Calculated properties

rhombohedral HgInPSe (R3m) was studied in r²SCAN+rVV10, where its In-site Vzz equals 7.85 ×10²¹ V/m², its electric field gradient asymmetry η at the indium nucleus equals 0.00, its magnitude of CQ(In) equals 147 MHz, its highest NQR transition frequency for In equals 24.4 MHz, its P-site Vzz equals 0.91 ×10²¹ V/m² and its electric field gradient asymmetry η at the phosphorus nucleus equals 0.00.
tetragonal LiCd2GaS4 (I-42m) was studied in DFT (r2SCAN), where its electron effective mass in the ab plane equals 0.24 mₑ and its electron mass parallel to the c-axis equals 0.25 mₑ.
Within DFT (r2SCAN), monoclinic BaNd2BeO5 (P21/c) is found to have an electron effective mass at 5° from [101] of 1.1 mₑ, an electron effective mass me* along the b direction of 1.2 mₑ and an electron effective mass at 10° from [10−1] of 1.6 mₑ.
Within DFT (r2SCAN), Zr6FeRu5 (Immm) is found to have an average Bader volume of Zr of 13.3 Å3, an average Bader volume of Fe of 17.2 Å3 and an average Bader volume of Ru of 21.8 Å3.